Calculated properties

## AlIrLaZn [No. 160]
DFT-r2SCAN results
lanthanum electric field gradient (V$_{zz}$): -12.4 ×10²¹ V/m²
quadrupole asymmetry parameter for lanthanum: 0.00
unsigned quadrupole coupling constant (QCC) of La: 62.0 MHz
highest NQR transition frequency for La: 13.3 MHz
zinc electric field gradient (V$_{zz}$): 6.10 ×10²¹ V/m²
quadrupole asymmetry parameter for zinc: 0.00

## Pd$_{5}$Te$_{2}$ [No. 15]
DFT-r2SCAN results
tellurium electric field gradient (V$_{zz}$): 9.11 ×10²¹ V/m²
quadrupole asymmetry parameter for tellurium: 0.89

## BrS$_{3}$Tl [No. 2]
r2SCAN+rVV10 results
thallium electric field gradient (V$_{zz}$): 2.50 ×10²¹ V/m²
quadrupole asymmetry parameter for thallium: 0.76
bromine electric field gradient (V$_{zz}$): -1.21 ×10²¹ V/m²
quadrupole asymmetry parameter for bromine: 0.72
unsigned quadrupole coupling constant (QCC) of Br: 9.01 MHz
highest NQR transition frequency for Br: 4.87 MHz

## F$_{6}$PbZr [No. 225]
DFT-r2SCAN results
lead electric field gradient (V$_{zz}$): 0.00 ×10²¹ V/m²
zirconium electric field gradient (V$_{zz}$): 0.00 ×10²¹ V/m²
fluorine electric field gradient (V$_{zz}$): 5.07 ×10²¹ V/m²
quadrupole asymmetry parameter for fluorine: 0.00